DFT (r2SCAN) predicts that interstitial O at the threading mixed (a+c) dislocation in AlN in P63mc (Burgers vector 1/3⟨11-23⟩, line along [0001], glide plane (1-100), lowest core structure found, one defect per 10.0 Å of line) has a nearest-neighbor distance of O in bulk, q = 0 of 1.47 Å, a Löwdin charge of O in the bulk, charge state 0 of -0.52 e and a relaxation volume in the bulk, charge state 0 of 9.0 Å3.